We ran AM05 on Cs2GeCl5I in I4mm and found that its formation energy per atom is -1.5 eV atom⁻¹. We ran DFT-r2SCAN on PbZn3Se2Te2 in Pm and found that its formation energy per atom is -0.6 eV atom⁻¹. When Au2InAlS2Se2 in C2 is calculated with DFT-PBEsol, the formation energy per atom is -0.4 eV atom⁻¹. We ran vdW-DF2 on AgAlSe2 in P42/m and found that its formation energy per atom is -0.7 eV atom⁻¹.